Simulation summary

| formula | space group | case | functional | remark | result |
|---|---|---|---|---|---|
| NbC | Fm-3m | Y on Nb's site, rich limits set by the pure elements or spontaneous vacancies, ignoring other compounds | DFT-r2SCAN | not checked against measurements | heat of solution of bulk yttrium at the Nb-rich limit -0.66 eV; heat of solution of bulk yttrium at the C-rich limit -0.73 eV |
| Ta atom dissolved interstitially in amorphous In2O3 | - | in the +5 charge state, mean over the most stable site of each cell | DFT-r2SCAN | a learned potential made the glass | Bader charge of Ta 3.01 e; total spin magnetic moment 0.0 μB |